Li7Mg5Ni4Ag2 in Cm (+0.5% biaxial strain parallel to (001)) was studied in PET-OMAD-S (machine-learned potential), where its atomic volume equals 14.9 A^3/atom. CsCoS2 in R3m (at the lattice parameters of CsIrS2) was studied in MACE-MPA-0 (machine-learned potential), where its bulk elastic modulus equals 37 GPa. MgMn4S3Se2 in R3m was studied in PBEsol+DMFT (remark: not the ground state), where its maximum long-time d-shell magnetic moment in the paramagnetic phase equals 4.810 Bohr magnetons and its highest instantaneous on-site magnetic moment of the d electrons equals 4.830 Bohr magnetons. Na2YScTe4 in P2/m was studied in PET-OMat-S (machine-learned potential), where its atomic volume equals 30.8 A^3/atom. Within r2SCAN+D3(BJ), RbCl2 in I4/mmm (+3% biaxial strain in the (110) plane) is found to have an atomic volume of 35.9 A^3/atom. Within PET-MAD-S 1.6+D3(BJ) (machine-learned potential), HfPtS4 in P1 (under 1.5 GPa pressure) is found to have an atomic volume of 19.9 A^3/atom. Within SevenNet-0 (machine-learned potential), ordered Co2Si0.5Ge0.5 in Pmn2_1 is found to have a G_VRH of 54.01 GPa, a Hill Young's modulus E_H of 147.1 GPa, an isotropic Poisson ratio (VRH) of 0.362, an isotropic aggregate V_P of 5.478 km/s, a polycrystalline transverse sound velocity of 2.550 km/s and a θ_D from elastic constants of 382.0 K. Within mBEEF, Al3B5Sb5As3 in P3m1 is found to have an atomic volume of 20.0 A^3/atom.